Calculated properties

DFT (PBEsol) run on Cd₃S₄TeZn₂ (space group I4̄m2) finished: theoretical density = 5.015 g/cc, mean nearest-neighbour distance = 2.450 Å, lattice constant a = 4.068 Å, lattice constant c = 28.97 Å, average nearest-neighbor distance around Zn (CN = 4) = 2.364 Å, average nearest-neighbor distance around Cd (CN = 4) = 2.598 Å
DFT (PBEsol) run on Cs3Rb3Cl3I2Br (space group Cmm2) finished: theoretical density = 4.177 g/cc, mean nearest-neighbour distance = 3.517 Å, lattice constant a = 5.881 Å, unit-cell parameter b = 17.66 Å, lattice constant c = 8.382 Å, average nearest-neighbor distance around Br (CN = 14) = 3.887 Å